DFT results

Calculations on CoPtPdNi (space group Cmmm, orthorhombic) with WC yield a density of states within about 0.2 eV of the Fermi level of 1.226 states/eV per atom, a spin polarisation near the Fermi level of -62.89 % and a largest spin moment on one atom of 1.926 μB.
With PBE, we obtain for Ag₃Cu₃Al₂ (space group Pm, monoclinic) a density of states within about 0.2 eV of the Fermi level of 0.267 states/eV per atom.
Calculations on ordered Pd₂Ge₀.₅Si₀.₅ (space group P-6m2, hexagonal) with PW91 yield a density of states within about 0.2 eV of the Fermi level of 0.470 states/eV per atom.
Calculations on beta-tin-type InSb ((001)-plane biaxial strain: -0.5%) with PBEsol yield a density of states within about 0.2 eV of the Fermi level of 0.400 states/eV per atom, a mean Fermi velocity of 12.12 10⁵ m/s, an energy relative to the unstrained cell of 0.471 meV/atom and a mean in-plane stress, positive in tension of -0.600 GPa.
With rev-vdW-DF2, we obtain for GeGa2Te4 (space group R-3m) (at 3 GPa) a density of states within about 0.2 eV of the Fermi level of 0.541 states/eV per atom.
Calculations on PdNiGeSi (space group Pm) with optB86b-vdW yield a density of states within about 0.2 eV of the Fermi level of 0.293 states/eV per atom.
Calculations on AlPNAs (space group P-6m2) (on the lattice of AlBNAs) with vdW-DF-cx yield a density of states within about 0.2 eV of the Fermi level of 0.216 states/eV per atom and a mean Fermi velocity of 12.00 10⁵ m/s.
Calculations on HfV₃Si₄ (space group Pm, monoclinic) with rev-vdW-DF2 yield a density of states within about 0.2 eV of the Fermi level of 0.766 states/eV per atom.
With LAK, we obtain for Nb₂CO (space group P-6m2, hexagonal) (at a pressure of 15 GPa) a density of states within about 0.2 eV of the Fermi level of 0.095 states/eV per atom.
Calculations on Y₂AlP₃ (space group P-6m2, hexagonal) with r2SCAN yield a density of states within about 0.2 eV of the Fermi level of 0.164 states/eV per atom.
Calculations on rock-salt HfC (space group Fm-3m, cubic) ((110)-plane biaxial strain: -1%) with MS2 yield a density of states within about 0.2 eV of the Fermi level of 0.133 states/eV per atom.
Calculations on PtLiSi (space group F-43m, cubic) ((001)-plane biaxial strain: +1%) with AM05 yield a density of states within about 0.2 eV of the Fermi level of 0.438 states/eV per atom, a mean Fermi velocity of 8.331 10⁵ m/s, an energy relative to the unstrained cell of 0.863 meV/atom and a mean in-plane stress, positive in tension of 0.927 GPa.
Calculations on NiVAs₂ (space group Pmn2₁, orthorhombic) ([100] axis strained uniaxially by -1.6%) with PBE yield a density of states within about 0.2 eV of the Fermi level of 0.536 states/eV per atom, a spin polarisation near the Fermi level of -45.33 % and a largest spin moment on one atom of 0.957 μB.
Calculations on face-centered cubic Ir with TPSS yield a density of states within about 0.2 eV of the Fermi level of 0.946 states/eV per atom, a mean Fermi velocity of 7.677 10⁵ m/s, a shear modulus (Hill average) of 235.4 GPa, a Young's modulus (Hill average) of 582.4 GPa, an elastic constant C11 of 616.4 GPa and an elastic constant C12 of 244.7 GPa. When it is measured, the shear modulus is 210 GPa (fcc, 293 K), the Young's modulus is 517 GPa (polycrystal, annealed), the C11 is 599.47 GPa (single crystal, 298 K) and the C12 is 242 GPa (single crystal, 300 K).
With PBE, we obtain for CrPC (space group R-3m) a density of states within about 0.2 eV of the Fermi level of 0.673 states/eV per atom.
With LDA, we obtain for Fe₂PtNi (space group Pmm2, orthorhombic) a density of states within about 0.2 eV of the Fermi level of 0.904 states/eV per atom, a mean Fermi velocity of 2.855 10⁵ m/s, a spin polarisation near the Fermi level of -31.37 % and a largest spin moment on one atom of 2.587 μB.
Calculations on MoN (space group P6₃mc, hexagonal) (hexagonal wurtzite as starting point) with PW91 yield a density of states within about 0.2 eV of the Fermi level of 0.638 states/eV per atom and a mean Fermi velocity of 3.355 10⁵ m/s.
With LDA, we obtain for an isolated sheet of W₂Ti₂STe₇ a density of states within about 0.2 eV of the Fermi level of 0.610 states/eV per atom.
With PW91, we obtain for B11 TiAg (space group P4/nmm) (+1.5% biaxial strain in the (001) plane) a density of states within about 0.2 eV of the Fermi level of 0.445 states/eV per atom, an energy relative to the unstrained cell of 3.139 meV/atom and a mean in-plane stress, positive in tension of 1.734 GPa.
With revPBE, we obtain for C₂Si₃ (space group Cm, monoclinic) a density of states within about 0.2 eV of the Fermi level of 0.122 states/eV per atom.
With optB88-vdW, we obtain for PtCoOSe (space group R3m, rhombohedral) ([1-100] axis strained uniaxially by +0.75%) (remark: doubtful) a density of states within about 0.2 eV of the Fermi level of 0.437 states/eV per atom.
With LDA, we obtain for ordered NbAs₀.₂₅P₀.₇₅ (space group Pmm2, orthorhombic) ((001)-plane biaxial strain: -2%) a density of states within about 0.2 eV of the Fermi level of 0.192 states/eV per atom.
Calculations on Ba₃Al₂Si₂ (space group Immm, orthorhombic) ((100)-plane biaxial strain: +1.5%) with r2SCAN yield a density of states within about 0.2 eV of the Fermi level of 0.398 states/eV per atom, an energy relative to the unstrained cell of 3.431 meV/atom and a mean in-plane stress, positive in tension of 1.191 GPa.
Calculations on Ti4CN (space group I-4m2) (+1% uniaxial strain along [100]) with LDA yield a density of states within about 0.2 eV of the Fermi level of 0.526 states/eV per atom, an energy relative to the unstrained cell of 1.514 meV/atom and a uniaxial stress, positive in tension of 3.753 GPa.
Calculations on Ge₃C₂ (space group Imm2, orthorhombic) (at a pressure of 8 GPa) with r2SCAN+rVV10 yield a density of states within about 0.2 eV of the Fermi level of 0.124 states/eV per atom.
Calculations on Pb₃C₂Ge (space group Imm2, orthorhombic) with PW91 yield a density of states within about 0.2 eV of the Fermi level of 0.160 states/eV per atom.
Calculations on TaWMo2 (space group P2/m) (+1% biaxial strain in the (001) plane) with r2SCAN yield a density of states within about 0.2 eV of the Fermi level of 0.387 states/eV per atom and a mean Fermi velocity of 7.585 10⁵ m/s.
Calculations on Ta₂Nb₂CN₃ (space group Cm, monoclinic) (ε = +3% along [100], all other strain components zero) with PBE yield a density of states within about 0.2 eV of the Fermi level of 0.352 states/eV per atom, an energy relative to the unstrained cell of 12.91 meV/atom and a uniaxial stress, positive in tension of 12.28 GPa.
Calculations on Tl₂ZnHgBr₆ (space group P4/mmm, tetragonal) (at a pressure of 4.5 GPa) with PBEsol yield a density of states within about 0.2 eV of the Fermi level of 0.049 states/eV per atom.
With rSCAN, we obtain for Ni (space group Fm-3m, cubic) a density of states within about 0.2 eV of the Fermi level of 1.252 states/eV per atom, a mean Fermi velocity of 3.525 10⁵ m/s, a spin polarisation near the Fermi level of -77.08 % and a largest spin moment on one atom of 0.797 μB. Measurements on it find an ordered moment of 0.6 μB (fcc, for Ni, 0 K, neutron diffraction).
With r2SCAN, we obtain for ZrTaNb₂N₄ (space group P3m1, trigonal) a density of states within about 0.2 eV of the Fermi level of 0.254 states/eV per atom.
Calculations on Nb3Ga (space group Pm-3m) with PBEsol yield a density of states within about 0.2 eV of the Fermi level of 1.176 states/eV per atom.